DFT results

## transition state of the gas-phase oxidative addition Rh(hfac)(CO)2 + NH3 → RhH(hfac)(NH2)(CO)2, singlet path; hfac: hexafluoroacetylacetonate
ωB97X-D3(BJ) results
N-H distance (breaking bond): 1.61 Å
N-H Mayer bond order (breaking bond): 0.37
Rh-N distance (forming bond): 2.01 Å
Rh-N Mayer bond order (forming bond): 0.70
Rh-H distance (forming bond): 1.57 Å
Rh-H Mayer bond order (forming bond): 0.66